DFT results

Crystal	Space group	System	Functional	r_min(W–Te), charge state q = +2 [Å]	Displacement of W from the lattice site in charge state +2 [Å]	r_min(W–Te), charge state q = 0 [Å]	Displacement of W from the lattice site in charge state 0 [Å]	r_min(W–Te), charge state q = -1 [Å]	Displacement of W from the lattice site in charge state -1 [Å]
Mg3CdTe4	P-43m	W_Mg, chemically ordered alloy	DD-RSH-CAM	2.62	0.01	2.76	0.00	2.80	0.01